Computed values

ScSbS3 in P2_1/m, No. 11 by r²SCAN+rVV10 -> enthalpy of formation -1.2 eV atom⁻¹